{"compound": "PbTiO3", "space_group": "Pm-3m", "system": "on the lattice of PbHfO3", "method": "WC", "remark": "doubtful", "electron effective mass m* [m0]": 0.71}
{"compound": "Mn₂O₈Sr₃", "space_group": "No. 166", "method": "PBEsol+U", "electron effective mass m* [m0]": 1.63}
{"compound": "GeS₂", "space_group": "No. 180", "method": "PBEsol", "electron effective mass m* [m0]": 0.17}
{"compound": "Ag₂O₃", "space_group": "No. 43", "system": "-0.5% uniaxial deformation along [001]", "method": "PBEsol", "remark": "doubtful: the result may have an error that comes from the set-up or the analysis", "electron effective mass m* [m0]": 0.88}
{"compound": "Al₇GaP₈", "space_group": "No. 6", "method": "optB88-vdW", "electron effective mass m* [m0]": 0.34}
{"compound": "Si3GeO8", "space_group": "C2", "system": "+2.25% shear strain between [010] and [001]", "method": "PBEsol", "electron effective mass m* [m0]": 0.60}
{"compound": "BaO₄PbTi", "space_group": "No. 107", "method": "LDA+U", "remark": "doubtful", "electron effective mass m* [m0]": 0.69}
{"compound": "WMo3S8", "space_group": "Imm2", "system": "+1.2% biaxial strain in the (010) plane", "method": "GFN1-xTB (tight binding)", "remark": "doubtful: it relaxed to a cell whose proportions differ from the given one's by over 8%", "electron effective mass m* [m0]": 0.80}
{"compound": "AsGa₃In₂N₄", "space_group": "No. 1", "system": "+1.6% uniaxial deformation along [001]", "method": "PBEsol", "remark": "doubtful: the gap is so narrow that the bands may be inverted", "electron effective mass m* [m0]": 0.03}
{"compound": "Hf₂O₈TiZr", "space_group": "No. 6", "system": "ε_biax = +3% in the (010) plane", "method": "PBE", "remark": "doubtful", "electron effective mass m* [m0]": 4.18}
{"compound": "Ge₂O₆TiZr", "space_group": "No. 225", "method": "LAK", "electron effective mass m* [m0]": 0.31}
{"compound": "ScAlGa2O6", "space_group": "R3", "method": "LDA (VWN)", "electron effective mass m* [m0]": 0.38}
{"compound": "CSi", "space_group": "No. 156", "method": "PBE", "electron effective mass m* [m0]": 0.35, "experiment": "CSi (phase not stated): electron mass 0.6 m_e (mean value)"}
{"compound": "fluorite O₂Ti", "method": "PBE", "electron effective mass m* [m0]": 0.75, "experiment": "O2Ti (anatase, I41/amd): electron mass 1 m_e (smallest effective mass, slightly oxygen-deficient)"}
{"compound": "Ge₃O₆S", "space_group": "No. 11", "method": "mBJ", "electron effective mass m* [m0]": 1.58}
{"compound": "AlB₂GaN₄", "space_group": "No. 38", "system": "-2% uniaxial deformation along [001]", "method": "PBEsol", "electron effective mass m* [m0]": 0.70}
{"compound": "Li₂O₃Ti", "space_group": "No. 15", "system": "ε_biax = -0.8% in the (001) plane", "method": "optB88-vdW", "electron effective mass m* [m0]": 1.03}
{"compound": "Ga4AlN5", "space_group": "R3m", "method": "PBEsol", "electron effective mass m* [m0]": 0.19}
{"compound": "GeHf₅N₈", "space_group": "No. 6", "method": "rev-vdW-DF2", "remark": "doubtful", "electron effective mass m* [m0]": 0.44}
{"compound": "B₃O₆Y", "space_group": "No. 72", "system": "ε_biax = -1.2% in the (100) plane", "method": "r²SCAN", "electron effective mass m* [m0]": 0.93}
{"compound": "Cs₄HgP₂", "space_group": "No. 166", "method": "r²SCAN", "electron effective mass m* [m0]": 0.33}
{"compound": "Ga2AlAsSb2", "space_group": "Imm2", "method": "PBEsol", "electron effective mass m* [m0]": 0.04}
{"compound": "MnS₂Sn", "space_group": "No. 12", "method": "PBE", "remark": "doubtful: the gap is so narrow that the bands may be inverted", "electron effective mass m* [m0]": 0.35}
{"compound": "MgO₃Zn₂", "space_group": "No. 12", "system": "+0.8% uniaxial deformation along [100]", "method": "LDA", "electron effective mass m* [m0]": 0.24}